* gas-phase reaction between Al(CH<sub>3</sub>)<sub>2</sub>Cl and SiH<sub>2</sub> yielding the insertion product Al(SiH<sub>2</sub>Cl)(CH<sub>3</sub>)<sub>2</sub>: ωB97M-V//ωB97X-D3(BJ) free enthalpy of reaction Δ<sub>r</sub>G at 400 °C and 1 bar -33.8 kJ/mol